Task: estimate the DFT (r2SCAN) result for the Mn-Co-Pt-Ni compound MnCoPt3Ni3 (space group P4mm, #99).
Answer: N(E) within ~0.2 eV of E_F 0.602 states/eV per atom, near-E_F spin polarization -41.63 % and largest atomic spin magnetic moment 3.785 μ_B

Task: estimate the revPBE result for zinc blende gallium bismide (space group F-43m, #216) (-3% biaxial strain in the (110) plane).
Answer: N(E) within ~0.2 eV of E_F 0.111 states/eV per atom, ΔE vs. the undeformed cell 13.22 meV atom⁻¹ and average in-plane normal stress (+ tensile, − compressive) -2.136 GPa

Task: estimate the DFT (PBEsol) result for the Fe-Co compound Fe7Co (space group Immm, #71) (-0.5% biaxial strain in the (001) plane).
Answer: N(E) within ~0.2 eV of E_F 0.845 states/eV per atom, near-E_F spin polarization 34.33 %, largest atomic spin magnetic moment 2.500 μ_B, ΔE vs. the undeformed cell 0.705 meV atom⁻¹ and average in-plane normal stress (+ tensile, − compressive) -2.099 GPa

Task: estimate the DFT (PBE) result for AgAl2S4 (silver aluminum sulfide) (space group I4/mmm, #139) (on the lattice of AgIn2S4).
Answer: N(E) within ~0.2 eV of E_F 0.615 states/eV per atom

Task: estimate the DFT (PBE) result for HfTiNb2N4 (hafnium titanium niobium nitride) (space group Pmm2, #25).
Answer: N(E) within ~0.2 eV of E_F 0.432 states/eV per atom

Q: What does DFT-LDA give for NiFe (space group Pm-3m) (at 5 GPa)?
A: The N(E) within ~0.2 eV of E_F is 1.533 states/eV per atom, the near-E_F spin polarization is -83.77 % and the largest atomic spin magnetic moment is 2.582 μ_B.
As measured, Fe0.5Ni0.5 (alloy, Fm-3m) at ambient pressure has an ordered moment of 2.6 μB (for Fe, neutron diffraction and magnetometry).

Q: What does DFT-LDA give for a sheet of CdFePBr (remark: not the ground state)?
A: The N(E) within ~0.2 eV of E_F is 0.516 states/eV per atom, the near-E_F spin polarization is -63.14 % and the largest atomic spin magnetic moment is 2.859 μ_B.

Task: estimate the revTPSS result for Ni2OSI2 (space group Pmm2) (on the lattice of Ni2OSBr2).
Answer: N(E) within ~0.2 eV of E_F 0.586 states/eV per atom

Task: estimate the PW91 result for the Mn-Pt-Ni compound Mn2PtNi (space group Pmmm, #47) (remark: doubtful).
Answer: N(E) within ~0.2 eV of E_F 1.315 states/eV per atom and average Fermi velocity 2.168 10⁵ m/s

Task: estimate the DFT (PBEsol) result for the La-Sc-Fe compound LaScFe4 (space group F-43m, #216) (+3% uniaxial strain along [001]).
Answer: N(E) within ~0.2 eV of E_F 1.105 states/eV per atom, near-E_F spin polarization -25.31 %, largest atomic spin magnetic moment 1.933 μ_B, ΔE vs. the undeformed cell 3.275 meV atom⁻¹ and uniaxial stress σ (positive in tension) 2.413 GPa

Q: What does DFT (PBE) give for VMo2TaC4 (vanadium molybdenum tantalum carbide) (space group R3m, #160) (-4.5% biaxial strain in the (10-10) plane)?
A: The N(E) within ~0.2 eV of E_F is 0.488 states/eV per atom, the ΔE vs. the undeformed cell is 83.68 meV atom⁻¹ and the average in-plane normal stress (+ tensile, − compressive) is -29.19 GPa.

Task: estimate the DFT (PBEsol) result for Ta3SiC4 (space group P-43m) (+2% uniaxial strain along [001]).
Answer: N(E) within ~0.2 eV of E_F 0.549 states/eV per atom, ΔE vs. the undeformed cell 2.513 meV atom⁻¹ and uniaxial stress σ (positive in tension) 3.212 GPa

Task: estimate the DFT (r2SCAN) result for the Mn-Fe-Co compound MnFeCo2 (space group P4mm, #99) (+1% uniaxial strain along [100], other dimensions held).
Answer: N(E) within ~0.2 eV of E_F 0.712 states/eV per atom, average Fermi velocity 3.389 10⁵ m/s, near-E_F spin polarization -37.03 % and largest atomic spin magnetic moment 3.024 μ_B

Task: estimate the DFT (r2SCAN) result for WMoGe2Si2 (space group Amm2, #38) (remark: doubtful).
Answer: N(E) within ~0.2 eV of E_F 0.095 states/eV per atom

Q: What does DFT-LDA give for GaAlO3 (gallium aluminum oxide) (space group Pm-3m, #221) (on the lattice of ScAlO3)?
A: The N(E) within ~0.2 eV of E_F is 0.384 states/eV per atom.

Q: What does rev-vdW-DF2 give for ZnB4Sn (space group Pmmm, #47) (at 4 GPa)?
A: The N(E) within ~0.2 eV of E_F is 0.237 states/eV per atom.

Task: estimate the DFT (PBEsol) result for the Ru-Co compound RuCo (space group C2/m, #12).
Answer: N(E) within ~0.2 eV of E_F 1.299 states/eV per atom, average Fermi velocity 3.071 10⁵ m/s, near-E_F spin polarization 8.10 % and largest atomic spin magnetic moment 0.962 μ_B

Q: What does DFT (PBEsol) give for TiNiGeSi (space group Pm, #6) (+3% uniaxial strain along [100], other dimensions held)?
A: The N(E) within ~0.2 eV of E_F is 0.598 states/eV per atom, the ΔE vs. the undeformed cell is 8.590 meV atom⁻¹ and the uniaxial stress σ (positive in tension) is 7.062 GPa.

Task: estimate the DFT (PBEsol) result for InBPAs (space group P-4m2, #115) (remark: doubtful).
Answer: N(E) within ~0.2 eV of E_F 0.094 states/eV per atom

Q: What does DFT (PBEsol) give for SiSn (space group Cm, #8) (remark: doubtful)?
A: The N(E) within ~0.2 eV of E_F is 0.073 states/eV per atom.

Q: What does rSCAN give for Ba2SbNbO6 (space group P4/mmm, #123) (remark: doubtful)?
A: The N(E) within ~0.2 eV of E_F is 0.134 states/eV per atom.

Q: What does LAK give for the Ti-Mo-Ir-Co compound TiMoIr3Co3 (space group P-4m2, #115) (+2% biaxial strain in the (001) plane, other dimensions held)?
A: The N(E) within ~0.2 eV of E_F is 0.550 states/eV per atom, the ΔE vs. the undeformed cell is 19.00 meV atom⁻¹ and the average in-plane normal stress (+ tensile, − compressive) is 10.92 GPa.

Q: What does revTPSS give for W2MoSi6 (tungsten molybdenum silicide) (space group Fmmm, #69) (+1.5% uniaxial strain along [001])?
A: The N(E) within ~0.2 eV of E_F is 0.078 states/eV per atom.

Q: What does LAK give for Ta3MoVC5 (tantalum molybdenum vanadium carbide) (space group R3m, #160) (+0.5% biaxial strain in the (11-20) plane)?
A: The N(E) within ~0.2 eV of E_F is 0.426 states/eV per atom.

Q: What does DFT (PBE) give for the Ag-Cu-Al compound Ag2Cu2Al (space group R3m, #160) (+3.6% uniaxial strain along [0001], other dimensions held) (remark: doubtful: the k-mesh, or the interpolation on it, may be too coarse)?
A: The N(E) within ~0.2 eV of E_F is 0.299 states/eV per atom.

Task: estimate the DFT (PBEsol) result for the Ti-Co compound TiCo (space group Pm-3m, #221) (+1.5% biaxial strain in the (001) plane).
Answer: N(E) within ~0.2 eV of E_F 1.161 states/eV per atom, average Fermi velocity 3.116 10⁵ m/s, near-E_F spin polarization 10.14 %, largest atomic spin magnetic moment 0.700 μ_B, ΔE vs. the undeformed cell 3.780 meV atom⁻¹ and average in-plane normal stress (+ tensile, − compressive) 3.290 GPa

Task: estimate the DFT (PBE) result for the Al-Cu compound AlCu (space group Pm-3m, #221).
Answer: N(E) within ~0.2 eV of E_F 0.347 states/eV per atom and average Fermi velocity 9.033 10⁵ m/s

Q: What does DFT (PBEsol) give for the Fe-Co-Pt compound Fe2Co7Pt (space group P3m1, #156)?
A: The N(E) within ~0.2 eV of E_F is 1.062 states/eV per atom, the near-E_F spin polarization is -65.38 % and the largest atomic spin magnetic moment is 2.486 μ_B.

Q: What does DFT (r2SCAN) give for Ti2SiN (space group R-3m, #166)?
A: The N(E) within ~0.2 eV of E_F is 0.641 states/eV per atom and the average Fermi velocity is 4.219 10⁵ m/s.

Task: estimate the DFT (PBE) result for the Ag-Cu-Sn compound Ag2CuSn (space group Pmm2, #25) (+1% biaxial strain in the (001) plane) (remark: doubtful: the k-mesh, or the interpolation on it, may be too coarse).
Answer: N(E) within ~0.2 eV of E_F 0.266 states/eV per atom

Task: estimate the DFT (PBEsol) result for CaPb2 (space group P63/mmc) (-3% biaxial strain in the (0001) plane).
Answer: N(E) within ~0.2 eV of E_F 0.487 states/eV per atom, ΔE vs. the undeformed cell 19.64 meV atom⁻¹ and average in-plane normal stress (+ tensile, − compressive) -2.756 GPa

Q: What does rev-vdW-DF2 give for Bi2Sb (space group C2/m) (remark: doubtful)?
A: The N(E) within ~0.2 eV of E_F is 0.096 states/eV per atom.